Compound, Symmetry, Method, Result
VMo₂S₄, C2/m, HSE06, theoretical Eg 0.83 eV
Sr₃ScHf₂O₉, P3̄m1, r2SCAN, N(EF) 0.32 per eV per atom
Fe4CoRh3, P4/mmm, r2SCAN, magnetization 2.03 T; spin polarization at EF -70 %
Ru5CuGa6, Immm, r2SCAN, Ru 4d orbital occupancy per atom 7.5; DOS-weighted average of E − EF over occupied Ru 4d states -2.11 eV; Cu 3d orbital occupancy per atom 9.7; DOS-weighted average of E − EF over occupied Cu 3d states -3.32 eV; Ga 4s orbital occupancy per atom 1.0; DOS-weighted average of E − EF over occupied Ga 4s states -7.53 eV
B2 MgAu, -, r2SCAN, Au 5d orbital occupancy per atom 9.8; DOS-weighted average of E − EF over occupied Au 5d states -5.08 eV
Ca₃Au₉Al₂, Immm, r2SCAN, dNN(Au–Al) 2.66 Å; nearest-neighbour Au–Au distance 2.72 Å; dNN(Ca–Au) 3.12 Å
NaIrCl₄, C2/m, r²SCAN+rVV10, SOC-corrected cohesive energy 3.37 eV atom⁻¹
Pb₂MgUO₆, P2₁/c, HSE06, theoretical Eg 2.77 eV
Cr(SO₄)₂, P1, r²SCAN+U, elastic stiffness constant C44 36.0 GPa; elastic stiffness constant C55 36.4 GPa; elastic stiffness constant C66 24.2 GPa; elastic stiffness constant C14 5.9 GPa; elastic stiffness constant C15 3.1 GPa; elastic stiffness constant C16 1.2 GPa
Ba₆Pd₂HBr₃, C2/m, r²SCAN+rVV10, plasma energy 2.36 eV; root-mean-square Fermi velocity 3.38 ×10⁵ m/s; ρλ 31.6 ×10⁻¹⁶ Ω m²; lowest free-carrier plasma energy 1.45 eV; largest principal value of ωp 2.72 eV; product of bulk resistivity and mean free path (ρ0λ) along the optimal axis 23.6 ×10⁻¹⁶ Ω m²
RhInBi, F4̄3m, r2SCAN, real part of the dielectric function at 633 nm 0.62; ε″(633 nm) 24
Nb₆AlSn, Pm3̄, r2SCAN, Nb-site Vzz 11.0 ×10²¹ V/m²; EFG asymmetry (Nb) 0.44; modulus of the niobium nuclear quadrupole coupling e²Qq/h 85.3 MHz; highest nuclear quadrupole resonance frequency of niobium 14.0 MHz; Al-site Vzz 0.00 ×10²¹ V/m²; Sn-site Vzz 0.00 ×10²¹ V/m²